Calculated properties

Crystal, Space group, System, Method, Remark, Result
CaCoSb₂ (calcium cobalt antimonide), P4/nmm, at 4 gigapascals, DFT (LDA), "doubtful: differences from other cells or methods may come from unequal k-meshes, smearings or other settings", magnetocrystalline anisotropy energy (positive for an easy axis) 0.009 meV atom⁻¹; uniaxial magnetocrystalline anisotropy constant K_u (positive for easy axis) 0.073 MJ/m³
WSn₂S₆ (tungsten tin sulfide), C2/m, -, r2SCAN+rVV10, -, shortest center-to-vertex distance in the W coordination polyhedron 2.378 angstrom; maximum distance from W to its first-shell neighbors 2.462 angstrom
Ir-Co-Cu-Al compound IrCo₂Cu₂Al, Imm2, -, PBEsol+DMFT, -, largest paramagnetic-state d-shell local moment at long times 0.913 μ_B; highest instantaneous on-site magnetic moment of the d electrons 1.599 μ_B; quasiparticle mass enhancement 1/Z 2.433
Hf6WSi, Pm-3, -, DFT-HSE06, -, average volume per atom 20.3 Å³ per atom